Calculated properties

With r²SCAN+rVV10, we obtain for La₂IrS in R3̄m, rhombohedral a color coordinate L* of 67, a CIELAB red-green coordinate a* of 1, a color parameter b* of -3 and a chroma (C*ab) of 3. Calculations on Mn₂Hg₅ in P4/mbm, tetragonal with r²SCAN yield a color coordinate L* of 86, a CIELAB red-green coordinate a* of -1, a color parameter b* of 1 and a chroma (C*ab) of 2. With r²SCAN, we obtain for Mg₂PtGe in P2₁/m, monoclinic a color coordinate L* of 73, a CIELAB red-green coordinate a* of 8, a color parameter b* of -2 and a chroma (C*ab) of 9. With r²SCAN, we obtain for MgHf3Mn2 in P4/mmm a color coordinate L* of 79, a CIELAB red-green coordinate a* of 2, a color parameter b* of 2 and a chroma (C*ab) of 3.